Sc$_3$O in No. 167 was studied in DFT-r2SCAN, where its DOS near E$_F$ (about ±0.2 eV) equals 1.049 states/eV per atom.
V$_{Hf}^{×}$ in ZrHfGe$_2$As$_2$ in No. 99 (24-atom cell) was studied in DFT-PBEsol, where its DOS near E$_F$ (about ±0.4 eV) equals 0.470 states/eV per atom.
Within DFT-r2SCAN, Sc$_{Hf}$ in PdZrHfMg in No. 99 (1 in 8) is found to have a DOS near E$_F$ (about ±0.4 eV) of 0.558 states/eV per atom.
Within MS0, a thin (0001)-oriented layer of Fe (about 8 Å thick, with Ni for the outermost Fe) is found to have a DOS near E$_F$ (about ±0.2 eV) of 0.705 states/eV per atom, a DOS spin polarization near E$_F$ of -54.33 % and a maximum local spin moment of 2.549 μ_B.
Cu$_2$Ag$_2$Co$_3$ in No. 107 was studied in MACE-MPA-0 (machine-learned potential) (remark: without LO-TO splitting), where its highest optical phonon frequency at Γ equals 226 1/cm.
Pd$_2$Ta$_3$ in No. 139 was studied in DFT (LDA), where its DOS near E$_F$ (about ±0.4 eV) equals 0.735 states/eV per atom.
Within PBEsol+DMFT, a (110) film of FePd2Zn (about 8 Å thick) is found to have a largest persistent d-electron local moment in the paramagnet of 2.892 μ_B and a largest instantaneous d-shell magnetic moment of 2.970 μ_B.
Within DFT-PBEsol, the (001) surface plane of TiCu$_2$Li$_2$S$_4$ in No. 121 (11.2 Å film) is found to have an ionisation energy of 3.81 eV.
Within PBEsol+D3, Al$_2$Ga$_3$BAs$_6$ in No. 156 is found to have a theoretical largest E$_g$ near the Fermi energy of 0.204 eV and a theoretical occupied-unoccupied gap of 0.204 eV.
Within DFT-PBEsol, As$_{Ge}$ in A15 Cr$_3$Ge (1 in 8) is found to have a DOS near E$_F$ (about ±0.4 eV) of 0.764 states/eV per atom.
A thin (001)-oriented layer of Co$_4$Fe$_3$ (about 10 Å thick ({100} on the underlying cubic axes), with Mn for the outermost Co) was studied in WC, where its DOS near E$_F$ (about ±0.2 eV) equals 0.495 states/eV per atom, its DOS spin polarization near E$_F$ equals -27.17 % and its maximum local spin moment equals 3.885 μ_B.
Within DFT-HSE06, BaCaLa in P4/nmm (remark: doubtful: it includes the strain energy of another functional's geometry) is found to have an E$_f$ of 0.05 eV atom⁻¹.